Calculated properties

At the r²SCAN + SOC level, VFeB<sub>4</sub> (vanadium iron boride) (P6/mmm, no. 191) shows a Fe orbital moment for magnetization along the c axis of 0.036 μ_B and a Fe orbital moment for magnetization along [120] of 0.026 μ_B.
According to r²SCAN + SOC, Hf2MnSi2 (P4/mbm) has a Hf orbital moment for magnetization along the c axis of -0.055 μ_B, a Mn orbital moment for magnetization along the c axis of 0.026 μ_B, a Si orbital moment for magnetization along the c axis of -0.003 μ_B, a local orbital moment on Hf for spin quantisation along the a axis of -0.022 μ_B, a local orbital moment on Mn for spin quantisation along the a axis of 0.033 μ_B and a local orbital moment on Si for spin quantisation along the a axis of -0.001 μ_B.
According to r²SCAN + SOC, Y<sub>2</sub>Co<sub>2</sub>Ga<sub>3</sub> intermetallic (C2/m, no. 12) has an Y orbital moment for magnetization along [−0.12 −0.37 1] of 0.000 μ_B, a Co orbital moment for magnetization along [−0.12 −0.37 1] of 0.063 μ_B, an Y orbital moment for magnetization along [1 −0.34 0.80] of -0.004 μ_B and a Co orbital moment for magnetization along [1 −0.34 0.80] of 0.061 μ_B.
According to r²SCAN + SOC, Rb<sub>5</sub>CoO<sub>2</sub>Se (P4/mmm, no. 123) has a Co orbital moment for magnetization along the c axis of 0.015 μ_B, an O orbital moment for magnetization along the c axis of -0.001 μ_B and a local orbital moment on O for spin quantisation along the a axis of 0.002 μ_B.
According to r²SCAN + SOC, Ni3Pt (Imm2) has a Pt orbital moment for magnetization along the c axis of 0.087 μ_B and a m<sub>orb</sub>(Pt) for M ∥ b of 0.082 μ_B.
At the r²SCAN + SOC level, Ba2CrSnO6 (I4/mmm) shows a Cr orbital moment for magnetization along [0 0.02 1] of -0.004 μ_B and a Cr orbital moment for magnetization along [0.01 1 −0.01] of -0.037 μ_B.
At the r²SCAN + SOC level, Zr<sub>6</sub>CrBi<sub>2</sub> intermetallic (P-62m, no. 189) shows a Cr orbital moment for magnetization along the c axis of -0.023 μ_B.
According to r²SCAN + SOC, Mn<sub>2</sub>GaCr<sub>3</sub>Se<sub>8</sub> (manganese gallium chromium selenide) (R-3m, no. 166) has a Mn orbital moment for magnetization along the c axis of 0.013 μ_B, a Cr orbital moment for magnetization along the c axis of -0.003 μ_B, a local orbital moment on Mn for spin quantisation along the a axis of 0.012 μ_B and a local orbital moment on Cr for spin quantisation along the a axis of -0.003 μ_B.